r2SCAN predicts that orthorhombic MgMnHfS₄ (space group Imma) has an electron effective mass along the b axis of 0.35 m_0, an effective electron mass in the a direction of 0.54 m_0 and an electron effective mass along [001] of 2.4 m_0. r2SCAN+rVV10 gives tetragonal ThNAt (space group P4/nmm) an electron eff. mass (ab plane) of 0.59 m_0 and an electron effective mass along [001] of 14 m_0. r2SCAN predicts that monoclinic GdMoO₄F (space group P2₁/c) has a m_e* at 7° from a of 2.8 m_0, an electron effective mass at 7° from the normal to the ab plane of 3.1 m_0 and an electron effective mass along the b axis of 34 m_0. r2SCAN+rVV10 predicts that USbSe4 (space group C2/m) has an electron effective mass along the b axis of 3.2 m_0, an electron effective mass at 24° from the normal to the ab plane of 5.5 m_0 and a conduction-band effective mass at 5° from [101̄] of 24 m_0. r2SCAN+rVV10 predicts that monoclinic RbTlCdO₂ (space group C2/m) has a m_e* at 3° from a of 0.38 m_0, an electron effective mass along the b axis of 0.39 m_0 and an electron effective mass at 3° from the normal to the ab plane of 1.2 m_0. r2SCAN+U gives trigonal InCrWO₆ (space group P3̄1c) an electron eff. mass (ab plane) of 1.1 m_0 and an electron effective mass along [001] of 1.6 m_0. r2SCAN+rVV10 gives Tl2Dy2NpS6 (space group C2/m) an effective electron mass in the a direction of 3.2 m_0, an electron effective mass along the b axis of 3.8 m_0 and an out-of-plane (⊥ ab) electron effective mass m* of 23 m_0. r2SCAN+rVV10 gives Nb4OTe9I4 (space group C2/c) an electron effective mass along the b axis of 2.6 m_0, an out-of-plane (⊥ ab) electron effective mass m* of 3.1 m_0 and an effective electron mass in the a direction of 9.3 m_0.